Simulation summary

We ran DFT (r2SCAN) on ScCu4Cd intermetallic in F-43m and found that its volume is 14.2 Å³/atom.

When BaLa2Co in R3m is calculated with HSE12s, the volume is 37.9 Å³/atom.